Simulation summary

## BaSrNb4O12 in P2/m, +1.2% biaxial strain in the (100) plane
r2SCAN results
computed minimum direct band gap: 3.510 eV
observed: unstrained Ba0.5Sr0.5Nb2O6 (alloy, P4bm): smallest direct gap = 4.4 eV (photoelectrolysis quantum efficiency)

## Zr3Pt2NiGe3 in P3m1, (11-20) in-plane biaxial strain of +1%
PET-OMAD-S (machine-learned potential) results
mean atomic volume: 19 A^3/atom